First-principles data

Cr2Ta (Fd-3m); BLYP; calculated band gap: 0.00 eV
ordered Cd0.5Hg0.5GeP1.5As0.5 (P1), on the lattice of ZnHgGe2P3As; r2SCAN; calculated band gap: 0.92 eV
AlMo2Ti3 (P4/mmm), at 4 GPa; HSE06; calculated band gap: 0.00 eV
LaCaSe2 (P4/mmm), -1.5% biaxial strain in the (001) plane; v2-sregTM; calculated band gap: 0.00 eV
Os7W6 (R-3m), on the lattice of W6Fe7; HSEsol; calculated band gap: 0.00 eV
PbTi4N2 (Cmcm), on the lattice of Ti4GeN2; r2SCAN; calculated band gap: 0.00 eV
Ni4W3NbGe4 (Pm), +0.75% biaxial strain in the (001) plane; HSE03+SOC; calculated band gap: 0.00 eV
MoTiNbS6 (P3m1), +2% biaxial strain in the (0001) plane, other dimensions held; HSE06+D3(BJ); calculated band gap: 0.00 eV
Ti2Mg2SrO7 (Cm); LDA; calculated band gap: 2.12 eV
ZnPb5Se6 (C2/m), +2% uniaxial strain along [001]; r2SCAN; calculated band gap: 0.87 eV
YNiO2 (P4/mmm), on the lattice of LaNiO2; HSE06; calculated band gap: 0.00 eV
MnNi2 (C2/m), +0.75% uniaxial strain along [010]; N12; calculated band gap: 0.00 eV
TaAgF6 (P4_2/mcm); r2SCAN0+SOC; calculated band gap: 6.54 eV
AlGa3NSb3 (Pmm2); HSEsol; calculated band gap: 0.00 eV
Ag5Mg (P-62m); OFR2; calculated band gap: 0.00 eV
In2NP (P3m1), P3m1 order with 25% unlike pairs; LAK; calculated band gap: 0.00 eV
cubic SrVO3 (Pm-3m), +2.25% shear strain between [110] and [001]; PBEsol; calculated band gap: 0.00 eV
ZnCa2SO6 (R-3); DD-RSH-CAM; calculated band gap: 5.31 eV
C5H5Br5 (P2_1/c); SCAN; calculated band gap: 3.97 eV
CdAt2 (P6_3mc); HSE06; calculated band gap: 2.15 eV
AuAgK2S2 (Pmmn); TASK; calculated band gap: 0.69 eV
Zr2N2Te (Immm); r2SCANh; calculated band gap: 1.18 eV
WMo3Se3Te5 (P3m1); r2SCAN+rVV10; calculated band gap: 0.23 eV
In2CoFe4 (R-3m), +1.5% uniaxial strain along [0001], other dimensions held; PBEsol; calculated band gap: 0.00 eV